Calculations on BaO₃P (P2₁/c) with PBE yield an orientationally averaged effective hole mass (harmonic average) of 3.041 m_0.